First-principles data

compound	symmetry	case	method	remark	result
EtCpH adsorbed on Ru/Si-terminated CsCl-type RuSi(110)	-	EtCpH: 1-ethylcyclopentadiene	rev-vdW-DF2	this method missed its lab check on binding energies	harmonic free energy of adsorption at 10 Pa and 200 °C 0.01 eV; harmonic free energy of adsorption at 10 Pa and 300 °C 0.31 eV; harmonic free energy of adsorption at 10 Pa and 400 °C 0.60 eV
gaseous Cr(CO)3	-	name: tricarbonylchromium	r²SCAN-D4//ωB97X-D3(BJ)	a ground state's spin is unsure	singlet–quintet electronic energy gap, E(singlet) − E(quintet) -0.17 eV; quintet-to-triplet electronic energy change 0.22 eV
neutral Ga atom interacting with a neutral Ba atom in vacuum	-	lowest electronic state found, relative to the separate atoms	scalar-relativistic CCSD(T)	not checked against measurements	interatomic potential at 0.9 Å 302.5 eV; interatomic potential at 1 Å 192.5 eV; interatomic potential at 1.1 Å 127.4 eV; interatomic potential at 1.2 Å 86.60 eV; interatomic potential at 1.3 Å 59.75 eV; interatomic potential at 1.4 Å 41.52 eV
gas-phase reaction SnMe3(OEt) → SnMe3 + OEt	-	-	ωB97M-V//PBE0-D3(BJ)	not checked against measurements	bond-breaking enthalpy at 298 K 338.3 kJ/mol; reaction free energy at 298 K and 1 bar 286 kJ/mol; reaction free energy at 500 K and 1 bar 247 kJ/mol; reaction free energy at 700 K and 1 bar 208 kJ/mol
A-type lanthanum oxide	-	substitutional carbon on the lanthanum site (C_{La})	DD-RSH-CAM	a further charge may be stable; this method missed its lab check	highest stable defect charge state 1 e; lowest stable charge state -1 e
NH3 adsorbed on the Ru(0001) surface with 1.9 preadsorbed acetylacetonate ligands per nm²	-	1.59 nm² cell, acac: acetylacetonate	r²SCAN+rVV10//rev-vdW-DF2	the same calculation in rev-vdW-DF2 missed its lab check on clean surfaces; the clean surface's cell may differ in width	change in adsorption energy relative to the clean surface (positive = weaker binding) -0.42 eV
the gas-phase ion-pair formation e⁻ + TiCl2(OMe)2 → TiCl(OMe)2⁺ + Cl⁻ + e⁻	-	-	ωB97M-V//ωB97X-D3(BJ)	not checked against measurements	0 K thermochemical threshold energy 7.90 eV
cubic gold	Fm-3m	(111) cleavage with In replacing Au atoms at the fracture plane, 3.39 In per nm² or 1 per 4 primitive cells of the plane, neutral cell, cut between atomic planes 2.38 Å apart	r²SCAN+rVV10 on r²SCAN geometries	the same calculation in r2SCAN missed its lab check	change in relaxed ideal work of fracture per In atom (energy at the new surface minus that in the bulk, negative if embrittling) -0.60 eV; relative change in relaxed work of separation with respect to the pure crystal -13.4 %
hexagonal niobium nitride	P-6m2	substitutional ruthenium on the niobium site (Ru_{Nb})	r2SCAN	not checked against measurements	heat of solution of ruthenium (references: bulk Ru and bulk Nb) 3.82 eV
an isolated pair of neutral Ca and Co atoms	-	lowest electronic state found, head-on collision, by centre-of-mass energy	scalar-relativistic MP2	not checked against measurements; far from CCSD(T), as second order isn't enough	r_min at 3 eV 1.388 Å; r_min at 10 eV 1.266 Å; r_min at 30 eV 1.111 Å
gas-phase dissociative electron attachment e⁻ + ZnEt(iBu) → ZnEt⁻ + iBu	-	-	r²SCAN-D4//ωB97X-D3(BJ)	not checked against measurements	0 K thermochemical threshold energy 2.01 eV
gas-phase dissociation 1,3-C4H6⁺ → CH2CHCCH2 + H⁺	-	parent molecule: 1,3-butadiene	ωB97M-V//ωB97X-D3(BJ)	not checked against measurements	energy of dissociation at 0 K 8.89 eV
initially bare amorphous Al2O3, after replacing 2.7 O per nm² by 2 F each	-	1.11 nm² cell	HSE06//r²SCAN+rVV10	a rebuilt layer, which a real surface needn't reach; one patch of a glass that a learned potential made; the slab may be too thin	vacuum level shift relative to the unmodified surface, referenced to the electrostatic potential deep in the slab 1.29 eV
the transition state of the gas-phase ligand exchange Ni(CH2CHCH2)Cp + Si2H6 → NiHCp + CH2CHCH2SiH2SiH3	-	singlet path	ωB97X-D3(BJ)	-	breaking Ni–C bond length 2.08 Å; Mayer bond order for the Ni-C bond being cleaved 0.41; breaking Si–H bond length 2.30 Å; Mayer bond order for the Si-H bond being cleaved 0.12; forming Ni–H bond length 1.45 Å; MBO of the forming Ni–H bond 0.78
surface reaction CH3NH2_ads → CH3_ads + NH2_ads at the Hf/N-terminated (100) surface of HfN	-	-	harmonic transition-state theory on optB88-vdW//rev-vdW-DF2	the same calculation in rev-vdW-DF2 missed its lab check on barriers; the program warned about an electronic state	log10 kf(200 °C) in s⁻¹ -0.5; log10 kf(300 °C) in s⁻¹ 1.9; log10 kf(400 °C) in s⁻¹ 3.6; log10 of the reverse rate coefficient in s⁻¹ per surface site at 300 °C, for unit coverages of the reacting species -10.0; common logarithm of the reaction probability per molecule striking the surface from the gas at 300 °C -3.9
Pca2₁ ZrO2 with 18.8% Al on cation sites, compensated by vacancies on 4.69% of O sites	-	stress-free, one quasi-random Zr26Al6O61 cell, single domain, axis 1 the long one and 3 along the polarization as counted from fluorite	r2SCAN	not checked against measurements; the polar phase is strongly distorted; functionals disagree widely	piezoelectric modulus e33 -0.55 C/m²